Calculated properties

S5Ta2 [Cmmm]
functional: DFT (PBEsol)
density of states within about 0.2 eV of the Fermi level: 0.530 states/eV per atom

N2TaW [Pmm2], (001) in-plane biaxial strain of -1.5%
functional: DFT (PBEsol)
density of states within about 0.4 eV of the Fermi level: 0.380 states/eV per atom

MoPt [P-6m2], (0001) in-plane biaxial strain of -2%
functional: DFT (PBEsol)
lattice constant a: 2.724 Å
lattice constant c: 4.549 Å
density: 16.54 g/cm³
mean distance to the nearest neighbour: 2.724 Å
shortest distance from Pt to its first shell of neighbours: 2.724 Å
longest distance from Pt to its first shell of neighbours: 2.765 Å
observed: unstrained MoPt (phase not stated): density 15.7 g/cm³ (approximate)

AlCo2Ti [P4/mmm]
functional: DFT (r2SCAN)
volume: 12.3 Å³ per atom

BiLa2O6Ru [R3], at 7.5 GPa
functional: DFT (PBE)
volume: 14.0 Å³ per atom

GeSSeZn [P-6m2]
functional: rev-vdW-DF2
electron effective mass: 0.18 electron masses

ordered HgSe0.5Te0.5 [P-4m2], [001] axis strained uniaxially by -1.5%
functional: revTPSS
energy relative to the unstrained cell: 0.411 meV/atom
uniaxial stress, positive in tension: -0.256 GPa

Fe6Co [C2/m], -1.5% uniaxial strain along [001], other dimensions held
functional: DFT (PBE)
magnetic moment: 2.29 μB per atom